r2SCAN+U shifted to the HSE06 gap predicts that Fe₂GaO₄ in #15 has a refractive index at 589 nm (along b) of 2.03, a refractive index at 589 nm (nearly perpendicular to the ab plane) of 2.03 and a refractive index at 589 nm (at 4° from a) of 2.29.